Compound	Space group	Case	Functional	Remark	Calculated bandgap energy [eV]
Mg3Pb3Se5Te	P3m1	-	PBEsol0+SOC	-	1.7
Be2PN3	No. 36	at 10 GPa	TASK	-	6.1
Pb2BiSbSe5	Cm	-	DFT-PBEsol	doubtful: the gap is so narrow that the bands may be crossed or inverted	0.1
YIrAl2	No. 63	-	DFT-PBEsol	-	0.0
Ba3In2WO9	No. 164	-	r2SCAN+D3(BJ)	-	2.8
Ga2AlB2N5	No. 44	-	hybrid DFT (HSE06)	-	4.2
TiNb3Mo2C3	No. 156	-	hybrid DFT (HSE06)	-	0.0
Nb2Mn3Si	No. 166	-	PBEsol+DMFT	-	0.0
FePdPt2	P4/mmm	+1.5% uniaxial strain along [110], other dimensions held	hybrid DFT (HSE06)	-	0.0
GaSF	No. 160	at 8 GPa	HSE06+D3	-	5.0
BeHg3S2Se2	Fmm2	-	GW (G0W0 from HSE06)	-	1.2
Al2N	R-3m	-	HSEsol	-	0.0